Computed values

According to DFT-PBEsol, Ti substituting for Ni at the Σ3 (111)[1-10] symmetric tilt grain boundary in CsCl-type NiAl (1.76 solute atoms per nm²) (remark: not checked against measurements) has a segregation energy from the same sort of site in bulk NiAl (negative if bound) (most stable site) of -0.69 eV.